Calculated properties

When BaCaMgAs₂ [Cmc2₁] is calculated with r²SCAN and r²SCAN+rVV10, the highest polar longitudinal frequency is 310 cm-1.

When clinopyroxene SrMnGe₂O₆ is calculated with r²SCAN+U and HSE06, the highest polar longitudinal frequency is 863 cm-1.

When NiRhTeO₆ [P4₂nm] is calculated with PBEsol+U, the highest polar longitudinal frequency is 719 cm-1.

We ran r²SCAN on KMgP3O9 [P-6c2] and found that its highest polar longitudinal frequency is 1351 cm-1.

We ran r²SCAN and r²SCAN+rVV10 on La3Cu3Bi4 [I-43d] and found that its highest polar longitudinal frequency is 163 cm-1.

When WMo₃Se₂S₆ [P6̄m2] is calculated with r²SCAN and r²SCAN+rVV10, the highest polar longitudinal frequency is 467 cm-1.

We ran r²SCAN on PrCuSe₂ [P2₁/c] and found that its highest polar longitudinal frequency is 214 cm-1.

We ran r²SCAN+U+rVV10 and HSE06 on WOI₃ [P4₂/mnm] and found that its highest polar longitudinal frequency is 696 cm-1.

When SrAs₂O₄ [C2] is calculated with r²SCAN and r²SCAN+rVV10, the highest polar longitudinal frequency is 825 cm-1.

We ran r²SCAN on BaMgTaN₃ [Cmcm] and found that its highest polar longitudinal frequency is 858 cm-1.

When Cu₃Mo₂O₁₀ [P2₁/c] is calculated with r²SCAN and HSE06, the highest polar longitudinal frequency is 979 cm-1.

When MgInAlSe₄ [I4̄] is calculated with r²SCAN and r²SCAN+rVV10, the highest polar longitudinal frequency is 392 cm-1.

When Sr(VO)2(PO4)2 [Fdd2] is calculated with r²SCAN+U and HSE06, the highest polar longitudinal frequency is 1145 cm-1.

We ran r²SCAN and r²SCAN+rVV10 on Cs₃Y₂I₉ [P6₃/mmc] (remark: has imaginary modes) and found that its highest polar longitudinal frequency is 203 cm-1.

We ran r²SCAN and HSE06 on CuSeO3 [P-1] and found that its highest polar longitudinal frequency is 843 cm-1.

We ran r²SCAN on BaLaF₅ [P4/mmm] and found that its highest polar longitudinal frequency is 425 cm-1.